## tricarbonyl(1,3-cyclohexadiene)ruthenium adsorbed on bare TiN(100), coverage 0.86 per nm², intact
rev-vdW-DF2 results
shortest bond from adsorbate C to surface Ti: 2.19 Å